Simulation summary

## Co$_6$Sc$_{12}$Si (space group No. 204)
r2SCAN results
states at the Fermi level per eV per atom of its element (Sc 3d): 0.40
states at the Fermi level per eV per atom of its element (Co 3d): 0.28
states at the Fermi level per eV per atom of its element (Si 3p): 0.087

## Ge$_2$Pd$_8$Ti (space group No. 12)
r2SCAN results
states at the Fermi level per eV per atom of its element (Ti 3d): 0.82
states at the Fermi level per eV per atom of its element (Pd 4d): 0.18
states at the Fermi level per eV per atom of its element (Ge 4s): 0.065
states at the Fermi level per eV per atom of its element (Ge 4p): 0.36

## CuPdSc (space group No. 63)
r2SCAN results
states at the Fermi level per eV per atom of its element (Sc 3d): 0.93
states at the Fermi level per eV per atom of its element (Pd 4d): 0.11
states at the Fermi level per eV per atom of its element (Cu 3d): 0.19

## LaRhZn (space group C2/m)
r2SCAN results
states at the Fermi level per eV per atom of its element (La 5d): 0.72
states at the Fermi level per eV per atom of its element (La 4f): 0.090
states at the Fermi level per eV per atom of its element (Rh 4d): 0.32
states at the Fermi level per eV per atom of its element (Zn 3d): 0.010

## YAuIn5 (space group P4/mmm)
r2SCAN results
states at the Fermi level per eV per atom of its element (Y 4d): 0.46
states at the Fermi level per eV per atom of its element (Au 5d): 0.11
states at the Fermi level per eV per atom of its element (In 5s): 0.12
states at the Fermi level per eV per atom of its element (In 5p): 0.25

## NiPuRbSe$_3$ (space group No. 11)
r²SCAN+rVV10 results
states at the Fermi level per eV per atom of its element (Ni 3d): 0.69
states at the Fermi level per eV per atom of its element (Pu 6d): 0.061
states at the Fermi level per eV per atom of its element (Pu 5f): 2.81
states at the Fermi level per eV per atom of its element (Se 4p): 0.080

## Sc3Mg2Zr (space group P4/mmm)
r2SCAN results
states at the Fermi level per eV per atom of its element (Sc 3d): 1.02
states at the Fermi level per eV per atom of its element (Zr 4d): 0.93

## GaNi$_3$Zr$_2$ (space group No. 194)
r2SCAN results
states at the Fermi level per eV per atom of its element (Zr 4d): 1.01
states at the Fermi level per eV per atom of its element (Ni 3d): 0.57
states at the Fermi level per eV per atom of its element (Ga 4s): 0.033
states at the Fermi level per eV per atom of its element (Ga 4p): 0.22

## Ni$_3$Ru$_3$V$_2$ (space group No. 47)
r2SCAN results
states at the Fermi level per eV per atom of its element (V 3d): 0.51
states at the Fermi level per eV per atom of its element (Ni 3d): 0.57
states at the Fermi level per eV per atom of its element (Ru 4d): 0.70

## As$_3$GeP$_2$Sc$_6$ (space group No. 12)
r2SCAN results
states at the Fermi level per eV per atom of its element (Sc 3d): 0.19
states at the Fermi level per eV per atom of its element (Ge 4s): 0.003
states at the Fermi level per eV per atom of its element (Ge 4p): 0.64
states at the Fermi level per eV per atom of its element (As 4s): 0.002
states at the Fermi level per eV per atom of its element (As 4p): 0.14
states at the Fermi level per eV per atom of its element (P 3p): 0.083

## Al$_5$Y$_3$ (space group No. 63)
r2SCAN results
states at the Fermi level per eV per atom of its element (Y 4d): 0.81
states at the Fermi level per eV per atom of its element (Al 3p): 0.30

## CrK$_2$N$_4$P (space group No. 82)
r2SCAN results
states at the Fermi level per eV per atom of its element (Cr 3d): 0.28
states at the Fermi level per eV per atom of its element (P 3p): 0.013
states at the Fermi level per eV per atom of its element (N 2p): 0.063

## GaPd$_4$Sc (space group No. 12)
r2SCAN results
states at the Fermi level per eV per atom of its element (Sc 3d): 0.41
states at the Fermi level per eV per atom of its element (Pd 4d): 0.16
states at the Fermi level per eV per atom of its element (Ga 4s): 0.076
states at the Fermi level per eV per atom of its element (Ga 4p): 0.38

## La5Co2In (space group Immm)
r2SCAN results
states at the Fermi level per eV per atom of its element (La 5d): 0.93
states at the Fermi level per eV per atom of its element (La 4f): 0.11
states at the Fermi level per eV per atom of its element (Co 3d): 0.42
states at the Fermi level per eV per atom of its element (In 5s): 0.027
states at the Fermi level per eV per atom of its element (In 5p): 1.01

## B$_4$CrPr (space group No. 55)
r2SCAN results
states at the Fermi level per eV per atom of its element (Pr 5d): 0.12
states at the Fermi level per eV per atom of its element (Cr 3d): 0.14
states at the Fermi level per eV per atom of its element (B 2p): 0.018

## Pd$_2$Pt$_8$V (space group No. 12)
r2SCAN results
states at the Fermi level per eV per atom of its element (V 3d): 1.23
states at the Fermi level per eV per atom of its element (Pd 4d): 1.00
states at the Fermi level per eV per atom of its element (Pt 5d): 1.11